DFT results

formula, system, theory, remark, Zn 2p binding energy relative to the average for zinc in the defect-free film [eV]
amorphous ternary oxide containing indium and zinc in a mole ratio of 1 to 2, "Zn atom (neighbours O at 1.92, 1.99 and 2.00 Å; H at 1.75 Å; nearest metal Zn at 3.02 Å; 1.75 Å from the defect) at an O vacancy holding two H (charge 0; as two H on metals; the missing O was bonded to 1 In and 3 Zn; nearest metals Zn at 1.9 Å, Zn at 2.0 Å, In at 2.1 Å, Zn at 2.7 Å and Zn at 2.9 Å)", r2SCAN ΔSCF, not checked against measurements; a learned potential made the glass, 0.72
amorphous ternary oxide containing gallium and zinc in a mole ratio of 1 to 5, "Zn atom (neighbours O at 1.94, 1.97, 2.01 and 2.03 Å; nearest metal Zn at 2.81 Å), no defects, quench #5", r2SCAN ΔSCF, not checked against measurements; a learned potential made the glass, 0.14